Simulation summary

formula & space group & system & method & remark & result \\
\hline
Y$_3$IrO$_6$ & #148 & Zr-for-Y substitution (Zr$_\text{Y}$) & DD-RSH-CAM & - & ε(0/+) − E$_v$ 3.06 eV; E$_c$ − ε(0/+) 2.23 eV \\
wurtzite BeO & - & B-for-Be substitution (B$_\text{Be}$) & HSE06 & - & ε(-/+) − E$_v$ 7.41 eV; E$_c$ − ε(-/+) 2.16 eV; ε(3-/-) − E$_v$ 8.40 eV; E$_c$ − ε(3-/-) 1.18 eV \\
HfZrO$_4$ & #7 & La–Sc complex (La$_\text{Hf}$–Sc$_\text{Hf}$), an ordered alloy & HSE06 & the host may rearrange around La_Hf–Sc_Hf(+1); the host may rearrange around La_Hf–Sc_Hf(0) & ε(0/+) − E$_v$ 0.52 eV; E$_c$ − ε(0/+) 5.06 eV \\
Ti$_3$O$_3$N$_2$ & #63 & N on the O site (N$_\text{O}$), site 4c at 0 0.75 0.25 & HSE06 & - & ε(-/3+) − E$_v$ 0.58 eV; E$_c$ − ε(-/3+) 2.15 eV \\